H2 adsorbed on a full inhibitor layer of CF3COOH (bound by CF3COOH + OH* → C2O2F3* + H2O; 0.7 per nm²) on methylated amorphous SiO2 (a model of SiOCH), with 2.8 Si-CH3 and 1.4 OH per nm² (1.45 nm² cell, gas at 10 Pa) was studied in transition-state theory on rev-vdW-DF2//r2SCAN+rVV10 (remark: r2SCAN+rVV10 missed its lab check on layers' densities and losses; one patch of a glass that a learned potential made; the slab may have a lower form), where its log₁₀ of the equilibrium fractional surface coverage of the undissociated molecule at 250 °C, reactions excluded equals -6.7.

H2 adsorbed on bare Ru(0001) (1.01 nm² cell, gas at 10 Pa) was studied in transition-state theory on r2SCAN+rVV10 (remark: the adsorbed molecule has a nearly broken bond), where its log₁₀ of the equilibrium fractional surface coverage of the undissociated molecule at 250 °C, reactions excluded equals -3.3.

Tetrakis(dimethylamido)hafnium adsorbed on a full inhibitor layer of 1,2,4-triazole (bound by triazole + NH2* → C2H2N3* + NH3; 3.4 per nm²), less one molecule per cell, on amorphous Si3N4 with 4.3 NH2 and 4.3 NH per nm² (1.16 nm² cell, gas at 10 Pa) was studied in transition-state theory on r2SCAN+rVV10 (remark: not checked against measurements; one patch of a glass that a learned potential made; the slab has a lower form; with estimated vibrations), where its log₁₀ of the equilibrium fractional surface coverage of the undissociated molecule at 250 °C, reactions excluded equals -5.9.